Simulation summary

r2SCAN meta-GGA gives an O atom (bonded to 4 In at 2.10 to 2.28 Å) in amorphous InZnO_x (In/Zn = 2/1) (sample 6, generated by quenching, no defect introduced) (remark: such values missed their lab check; a learned potential made the glass) a ¹⁷O NMR quadrupolar coupling parameter C_Q of -1.11 MHz and a quadrupolar asymmetry parameter ηQ of 0.46.
r2SCAN+rVV10 gives In_1 on Cu(110) a shortest distance to an Cu atom at the most stable adsorption site of 2.69 Å, a Δz from the clean surface's topmost atom, at the most stable binding site of 1.53 Å, a net Bader charge at the lowest-energy adsorption site of 0.28 e and an adatom local spin magnetic moment, magnitude, by Hirshfeld analysis at the energetically most favourable site of 0.00 μB.
r2SCAN ΔSCF on r2SCAN+rVV10 geometries predicts that a surface N atom (bonded to 2 Si, and to Si of the adsorbate; 0.2 Å below the adsorbate-free surface's top heavy atom) beside intact adsorbed Si(OEt)4 on bare β-Si3N4(0001) (coverage 0.67 per nm²) (remark: its lab check passed, but had no case like this; the surface is metastable, as it has a lower form; partly dissociated, with a bond stretched by over 18%) has a N 1s binding energy (referenced to the vacuum level of the adsorbate-free surface, calibrated to one measured line) of 403.19 eV, an EB(N 1s) − EB(substrate N 1s) of 0.55 eV, an initial-state component of the N 1s binding energy shift with respect to the substrate line of 0.39 eV and a core-hole screening contribution to the N 1s BE shift relative to the substrate signal of 0.16 eV.
HSE06 ΔSCF on r2SCAN geometries predicts that the O atom (of those within 4 Å) whose 1s level changes most at an O vacancy (charge 0) in amorphous In-Ga oxide (In:Ga = 2:1) (remark: not checked against measurements; a learned potential made the glass; some sites may ionize in a larger cell; some sites aren't minima in HSE06; some sites include a lasting rearrangement of the glass) has a ΔEB(O 1s) relative to the O average in the defect-free film (mean of 29 sites) of 0.02 eV, an O 1s core-level binding energy shift relative to the O average in the defect-free film (minimum over 29 sites) of -0.71 eV, a highest of 29 site-resolved oxygen 1s binding-energy shifts, with the oxygen mean in the defect-free film taken as zero of 0.89 eV, an O 1s ΔBE spread (1σ over 29 sites) of 0.43 eV, a mean core-level binding-energy shift ΔEB of O 1s (4 sites bonded to 2 In and 1 Ga, zero at the O average of the defect-free film) of -0.42 eV and a mean core-level binding-energy shift ΔEB of O 1s (6 sites bonded to 2 In and 2 Ga, zero at the O average of the defect-free film) of 0.14 eV.
HSE06-D3(BJ)//r2SCAN+rVV10 gives the reaction O-WCl5* + H2O → O-WCl4(OH)* + HCl (co-reactant's ligand exchange; following O-H* + WCl6 → O-WCl5* + HCl; the grafted W is bonded to one O of the surface) on hydroxylated α-cristobalite SiO₂(101) (single silanols, 4.9 OH/nm²) (1.63 nm² supercell) (remark: r2SCAN+rVV10 missed its lab check on barriers) an E_act (adsorbed reactants → TS) of 1.30 eV, a saddle-point energy relative to the reactant asymptote of 0.53 eV and a backward activation energy from the adsorbed product complex of 0.96 eV.
RPBE//rev-vdW-DF2 gives the reaction 5 Al(CH3CH(CH2)CH3)3(g) + Ni(Me-amd)2(g) → NiAl3(s) + 2 Al(CH3CH(CH2)CH3)2(Me-amd)(g) + 11 CH3C(CH2)CH3(g) + 11/2 H2(g) (Me-amd: N,N'-dimethylacetamidinate) (remark: this method missed its lab check, putting depositions too far uphill) an electronic contribution to the reaction energy of 0.16 eV, a Gibbs free energy of reaction at 200 °C and 1 bar partial pressure of each gas of -9.92 eV, a Gibbs free energy of reaction at 300 °C and 1 bar partial pressure of each gas of -11.70 eV and a Gibbs free energy of reaction at 400 °C and 1 bar partial pressure of each gas of -13.49 eV.
PBEsol on HSE06 geometries gives C at the O position paired with W at the Hf position in monoclinic hafnium dioxide in P2₁/c (charge -1, spin 1/2, on the O site with 4 Hf at a mean 2.20 Å, about C1 symmetry, nucleus: Hf with 6 O at 2.04 to 2.27 Å and 1 C at 2.26 Å, 3.24 Å from the atom with the most spin) a Voronoi spin population of the atom of -0.004 electrons.
r2SCAN+rVV10//rev-vdW-DF2 gives the reaction SiH* → H* + Si* on Si-terminated Mo3Si(110) precovered with 8.9 C per nm² (surface cell area 1.35 nm²) (remark: the same calculation in rev-vdW-DF2 missed its lab check on clean surfaces' barriers; the surface itself rearranges; the layer rearranges into a higher form than its reference, and a lower one may exist; an adsorbed atom has sunk below the surface; an adsorbed state may be short-lived; the barrier may be far too high, as the path may not begin at the reactant's lowest pose; may include a further rebuilding of the surface) a reverse activation barrier from the separately adsorbed products of 1.22 eV.
PBEsol on rescaled r2SCAN geometries predicts that an isolated [110] nanowire with a diameter of 0.96 nm, made of ruthenium monosilicide in Pm3̄m (modeled as a periodic Ru₁₂Si₁₂ cell of 24 atoms) (remark: not checked against measurements) has an E − E_bulk per atom at 0 K of 0.808 eV per atom and an excess energy normalized by the nominal surface area at 0 K of 2.51 J/m².
r2SCAN molecular dynamics predicts that the recoil ejection of TiF from the surface of fluorinated anatase TiO2(001), with 4.7 terminal F per nm² (T = 0 K, supercell area 1.28 nm², outward normal recoil of the whole TiF species, with its Ti atom 1.45 Å deeper than the topmost atom and 4 Ti–O bonds to the surface) (remark: not checked against measurements; the threshold for a recoil of one of its atoms alone could be quite different) has an Eth (Ti ejected as TiFO) of 14.7 eV.
DD-RSH-CAM gives Mo at the In position in ordered In₀.₅Al₀.₅P in P4̄m2 a nearest-neighbour Mo–P distance, charge state +1 of 2.39 Å, a Mo dopant offset from the lattice site at q = +1 of 0.02 Å, a nearest-neighbour Mo–P distance, charge state 0 of 2.43 Å, a Mo dopant offset from the lattice site at q = 0 of 0.03 Å, a nearest-neighbour Mo–P distance, charge state -1 of 2.45 Å and a Mo dopant offset from the lattice site at q = -1 of 0.02 Å.
LC-ωPBE-D3(BJ)/SMD//B3LYP-D4 predicts that hydrolysis of the Si–O bond in the SiO₂ cluster model Si(OH)₂F-OSiH₃ by H2O in aqueous solution (neat H₂O, associative path, 4 added explicit H₂O) (remark: this method missed its lab check) has a Gibbs free energy of the fourth transition state (Si-O bond cleavage) relative to the separated reactants at 25 °C of 56.5 kJ mol⁻¹ and a ΔG of the product complex vs. separated reactants (25 °C) of 30.0 kJ mol⁻¹.